DFT results

Formula & Space group & Functional & E_hull [meV per atom] & Cohesive energy (E_coh) [eV per atom] & Crystallographic density D_x [g/cc] \\
\hline
tetragonal Ba2AlO3F & P4/nmm & r2SCAN & 88 & 5.75 & 5.79 \\